First-principles data

Q: What does r2SCAN+rVV10 give for V4MoWNi2 [Cmmm]?
A: The volume per atom is 13 Å^3/atom.

Task: estimate the DFT (LDA) result for the (010) surface plane of Pd3Sb2 [Ibam] (10.9 Å film).
Answer: D(E) averaged from about 0.2 eV below to about 0.2 eV above EF 0.489 states/eV per atom

Task: estimate the DFT (PBEsol) result for PbSn2SSe2 [I4/mmm].
Answer: G_Hill 29.25 GPa, VRH-averaged elastic modulus E 74.97 GPa, second-order elastic constant C11 95.06 GPa, second-order elastic constant C12 63.69 GPa, second-order elastic constant C13 12.99 GPa and second-order elastic constant C33 145.0 GPa

Task: estimate the hybrid DFT (HSE06) result for neutral hydrogen at an interstitial site in In4NP2As [Pmm2] (32-atom cell).
Answer: D(E) averaged from about 0.4 eV below to about 0.4 eV above EF 0.104 states/eV per atom

Q: What does DFT (r2SCAN) give for a neutral scandium-on-ruthenium antisite in Pd2RuSc3 [P4/mmm] (24-atom cell)?
A: The mean radial displacement of the defect's first coordination shell (positive outward) is 0.129 Å and the maximum change in position of a host atom is 0.130 Å.

Q: What does DFT (r2SCAN) give for the (100) surface of Pt2ZnGa2 [P4/mbm] (13.9 Å film)?
A: The computed bandgap is 0.0 eV.

Task: estimate the HISS result for ZrTiNb2Mn8 [P3m1] (remark: doubtful: the cells may be in different spin or electronic states, so their differences needn't come from the stated change).
Answer: D(E) averaged from about 0.4 eV below to about 0.4 eV above EF 0.580 states/eV per atom and energy of mixing ΔE_mix (reference states: ZrNbMn4 and TiNbMn4, both in space group P-3m1) 746.8 meV/atom

Q: What does hybrid DFT (HSE06) give for a neutral S vacancy (site 3 of 4) in Mg2Pb5S4Se3 [R3m] (42-atom cell, from the pure elements)?
A: The formation energy is 2.1 eV.

Task: estimate the DD-RSH-CAM result for Ru substituting for Cd in CdAs2 [I4122] (1 in 8).
Answer: computed largest spacing between adjacent energy levels near the Fermi level 0.552 eV, computed occupied-unoccupied gap 0.552 eV, total magnetic moment per cell 2 Bohr magnetons and highest spin magnetic moment among all atomic sites 1.653 Bohr magnetons
When undoped CdAs2 (I4122) is measured, the band gap is 1.0 eV (298 K).

Task: estimate the PET-MAD-S 1.6 (machine-learned potential) result for rocksalt yttrium monotelluride.
Answer: polycrystalline longitudinal sound velocity 3.682 km/s, speed of sound (shear waves, polycrystal) 1.652 km/s and Debye characteristic temperature from elastic data 180.3 K

Task: estimate the DFT (r2SCAN) result for a freestanding sheet of TlAuBr4 [C2/m] (3 layers).
Answer: E_vac − E_VBM 6.9 eV

Q: What does DFT (r2SCAN) give for the (10-10) surface plane of PdNbSi [P-62m] (14.8 Å film)?
A: The ⟨dNN⟩ is 2.490 Å, the film thickness (nucleus to nucleus) is 13.60 Å and the shortest interatomic distance is 2.344 Å.

Task: estimate the PET-MAD-S 1.6 (machine-learned potential) result for a neutral B interstitial in ZrN [I4/mmm] (under +1.6% of biaxial strain in the (001) plane, 32-atom cell, Zr-rich).
Answer: formation energy 3.3 eV

Q: What does hybrid DFT (HSE06) give for Cr substituting for Ti in half-Heusler TiPtGe [F-43m] (12.5% Cr)?
A: The computed largest spacing between adjacent energy levels near the Fermi level is 0.723 eV, the computed occupied-unoccupied gap is 0.723 eV, the total magnetic moment per cell is 2 Bohr magnetons and the highest spin magnetic moment among all atomic sites is 3.234 Bohr magnetons.

Q: What does hybrid DFT (HSE06) give for the (100) surface plane of CoZrSi3 [Cmmm] (7.6 Å film)?
A: The E_vac − EF is 4.6 eV.

Task: estimate the DFT (PBEsol) result for PtTa5 [C2/m].
Answer: volume per atom 17 Å^3/atom